DFT results

Crystal & Symmetry & System & Method & CBM depth below vacuum [eV] \\
\hline
(100)-oriented tetragonal Fr$_2$AsOF$_5$ surface & I4mm, tetragonal & 6.4 Å thick & HISS & 1.5 \\